Computed values

(Zn, Sn)-codoped w-AlN with Zn on 8.33% and Sn on 8.33% of cation sites, unstressed, disorder represented by a single Al40Zn4Sn4N48 quasirandom cell; LDA (remark: the same calculation in HSE06 missed its lab check); calculated band gap (counting any defect levels) 2.26 eV
tetragonal (P42/nmc) ZrO2 with Ba on 6.25% of the cation sites and compensating vacancies on 3.12% of the O sites, clamped to the polar phase's (111) plane at +2% biaxial strain, in its own lowest orientation, one quasi-random Zr30Ba2O62 cell; HSE06 on r2SCAN+rVV10 geometries (remark: not checked against measurements; the tetragonal cell is distorted, and is tetragonal only on average); calculated band gap (counting any defect levels) 5.22 eV
P21/c-HfO2, epitaxial constraint: polar phase (111), biaxial strain +2%, orientation chosen by lowest energy for this phase; r2SCAN+rVV10 (remark: not checked against measurements); calculated band gap 4.78 eV
wurtzite AlN with 16.7% B on the cation sublattice, the B atoms occupying only every other basal plane, mechanically free, Al40B8N48 cell, lowest of the unconstrained pathways found for reversing the polarization of 48 formula units; HSE06 on r2SCAN+rVV10 geometries; calculated band gap (at the transition state) 4.91 eV